Crystal; Case; Method; Remark; Result
first transition state in the aqueous oxidation of the Si-Si bond of SiH2(OH)-SiH2SiH3 (a cluster model of silicon) by peracetic acid; "3 further explicit waters, etchant at 1 mol/L, multistep oxidation; at this point: Si-O forms and 3 H transfers"; ωB97M-V/SMD//B3LYP-D4; -; "Si-Si WBO (bond to leaving group) 0.94; q_IAO(central Si) 0.89 e; IAO atomic charge on the departing Si atom 0.15 e; Si-O Wiberg bond order (forming bond) 0.28"
clean TiN(100); "C atom (bonded to 2 H and 2 C; one of 2 alike) of intact adsorbed tricarbonyl(1,3-cyclohexadiene)ruthenium, surface coverage 0.86 nm⁻²"; r²SCAN ΔSCF on r²SCAN+rVV10 geometries; "its lab check passed, but had no case like this; the hole is probably overscreened in this small cell; a charge-transfer final state, so the main line may lie higher"; C 1s BE (vs. EF, one-point calibration to experiment) 285.66 eV